Calculations on a neutral Ti vacancy in Ti2MoRu (P4/mmm) (32-atom cell) with r²SCAN yield a mean outward shift of the defect site's first shell of neighbours of -0.044 Å and a largest shift of a host atom of 0.276 Å.